## Cd5ZnS3Se3 (No. 156), S_{Se}^{0} (site 3 of 3), 36-atom cell
PBE0 results
remark: doubtful
calculated widest gap near the Fermi level: 2.384 eV